First-principles data

Compound & System & Functional & Remark & Hirshfeld charge q(S) [e] & Hirshfeld ρ$_s$(S) \\
\hline
gaseous S(NEtMe)2⁻ & doublet, in loosely held pieces, anion of: bis(ethylmethylamido)sulfur & ωB97X-D3(BJ) & the ion is at best metastable & -0.47 & 0.03 \\